{"formula": "clean InAs(110) surface", "case": "reaction Mg (adatom) + In (top layer) → Mg (top layer) + In (adatom) (incorporation of an adatom), lateral cell area of 1.57 nm²", "xc": "rev-vdW-DF2//r2SCAN+rVV10", "remark": "not checked against measurements; includes a rearrangement of the surface", "incorporation energy (negative if favorable) [eV]": -0.65}
{"formula": "clean GaP(110) surface", "case": "reaction Al (adatom) + Ga (top layer) → Al (top layer) + Ga (adatom) (incorporation of an adatom), lateral cell area of 1.25 nm²", "xc": "HSE06-D3(BJ)//r2SCAN+rVV10", "remark": "not checked against measurements", "incorporation energy (negative if favorable) [eV]": -0.72}